Computed values

formula & symmetry & system & theory & remark & result \\
\hline
cubic Zr$_6$AlSnC$_2$ & Fm-3m, no. 225 & - & HSE & - & density of electronic states g(E) within roughly 0.2 eV on either side of the Fermi level 0.467 states/eV per atom \\
orthorhombic Ga$_3$AlNSb$_3$ & Pmm2, no. 25 & - & r2SCAN+rVV10 & - & density of electronic states g(E) within roughly 0.2 eV on either side of the Fermi level 0.119 states/eV per atom \\
trigonal Si$_2$Se$_3$ & P-31m, no. 162 & lattice parameters set to Si$_2$Te$_3$ values & TM & - & density of electronic states g(E) within roughly 0.2 eV on either side of the Fermi level 0.549 states/eV per atom \\
orthorhombic Y$_3$Pd$_3$Zn$_2$Cd & Amm2, no. 38 & - & r²SCAN & - & density of electronic states g(E) within roughly 0.2 eV on either side of the Fermi level 0.673 states/eV per atom \\
orthorhombic Ni$_3$AgCu$_2$Al$_2$ & Pmmm, no. 47 & - & GGA-PBEsol & - & density of electronic states g(E) within roughly 0.2 eV on either side of the Fermi level 0.359 states/eV per atom; G$_H$ 73.11 GPa; polycrystalline Young's modulus (Hill) 191.9 GPa; Hill-averaged Poisson ratio 0.313; longitudinal sound velocity v$_l$ (polycrystalline) 5.784 km/s; v$_t$ (polycrystal) 3.020 km/s \\
orthorhombic V$_3$B$_4$ & Immm, no. 71 & +3% uniaxial deformation along [001] & GGA-PBEsol & - & density of electronic states g(E) within roughly 0.2 eV on either side of the Fermi level 0.417 states/eV per atom; strain energy per atom 13.91 meV/atom; applied uniaxial stress (σ > 0 for tension) 17.28 GPa \\
VRuGa & P63/mmc & - & HSE & - & density of electronic states g(E) within roughly 0.2 eV on either side of the Fermi level 0.474 states/eV per atom; G$_H$ 54.76 GPa; polycrystalline Young's modulus (Hill) 151.9 GPa; elastic tensor component C$_{11}$ 370.7 GPa; elastic tensor component C$_{12}$ 213.8 GPa; elastic tensor component C$_{13}$ 95.58 GPa \\
monoclinic BaPt$_2$BiSb & P2$_1$/m, no. 11 & lattice parameters set to BaAu$_2$BiSb values & GGA-PBEsol & doubtful & density of electronic states g(E) within roughly 0.2 eV on either side of the Fermi level 0.576 states/eV per atom \\
orthorhombic TiTaRe$_3$ & Fmm2, no. 42 & at 10 GPa & r2SCAN+rVV10 & - & density of electronic states g(E) within roughly 0.2 eV on either side of the Fermi level 0.544 states/eV per atom \\
trigonal Sc$_6$C & P-31m, no. 162 & - & HSE & - & density of electronic states g(E) within roughly 0.2 eV on either side of the Fermi level 0.956 states/eV per atom \\
tetragonal BaCuGa$_3$ & I4mm, no. 107 & - & HSE & - & density of electronic states g(E) within roughly 0.2 eV on either side of the Fermi level 0.314 states/eV per atom \\
cubic ZrCu$_3$S$_4$ & P-43m, no. 215 & (001) in-plane biaxial strain of -1.5%, no out-of-plane cell relaxation & TM & - & density of electronic states g(E) within roughly 0.2 eV on either side of the Fermi level 0.999 states/eV per atom \\
orthorhombic molybdenum mononitride (MoN) & Pnma, no. 62 & -0.8% uniaxial deformation along [001] & GGA-PBEsol & - & density of electronic states g(E) within roughly 0.2 eV on either side of the Fermi level 0.417 states/eV per atom; strain energy per atom 0.856 meV/atom; applied uniaxial stress (σ > 0 for tension) -3.604 GPa \\
tetragonal MgY$_3$Al$_2$ & P4/mmm, no. 123 & - & r²SCAN & - & density of electronic states g(E) within roughly 0.2 eV on either side of the Fermi level 0.491 states/eV per atom; G$_H$ 36.94 GPa; polycrystalline Young's modulus (Hill) 91.38 GPa; elastic tensor component C$_{11}$ 82.43 GPa; elastic tensor component C$_{12}$ 42.48 GPa; elastic tensor component C$_{13}$ 48.85 GPa \\
SnGeTe3 & P-31m & - & SCAN & - & density of electronic states g(E) within roughly 0.2 eV on either side of the Fermi level 0.366 states/eV per atom \\
tetragonal LaFeSi$_3$ & I4mm, no. 107 & ε = -4.5% along [110], all other strain components zero & GGA-PBEsol & - & density of electronic states g(E) within roughly 0.2 eV on either side of the Fermi level 0.435 states/eV per atom; strain energy per atom 25.77 meV/atom; applied uniaxial stress (σ > 0 for tension) -11.53 GPa \\